DFT results

According to DFT-LDA, polar orthorhombic (Pca21) HfO2 with N on 3.12% of the anion sites and compensating vacancies on 1.56% of the O sites (epitaxial (111) film, 0% in-plane biaxial strain, Hf32O61N2 supercell, single domain, 1 = long axis, 3 = direction of P with fluorite as reference) (remark: not checked against measurements) has a piezoelectric constant e33 of -1.20 C/m², a piezoelectric constant e31 of -1.12 C/m², a piezoelectric constant e32 of -1.22 C/m², a piezoelectric constant e15 of -0.13 C/m² and a piezoelectric constant e24 of 0.67 C/m².
At the RPBE on r2SCAN geometries level, random-alloy hcp Ru0.75Re0.25 with its (0001) plane slipped by half of 1/3[1-100] (neglecting segregation) (remark: not checked against measurements) shows a generalized stacking fault energy of 892 mJ/m².
According to ωB97M-V//ωB97X-D3(BJ), the gas-phase dissociation SiMe2(NHMe)⁻ → SiMe2 + NHMe⁻ (remark: not checked against measurements) has a dissociation energy at 0 K of 3.47 eV.
According to r2SCAN+rVV10 in VASP, AlMe2Cl adsorbed on Ru(0001), with a full layer of H in fcc hollows (undissociated, 0.99 molecules/nm²) (remark: not checked against measurements; counts from the monomer, though the vapour can be largely dimers) has an adsorption energy (negative if bound) of -0.61 eV.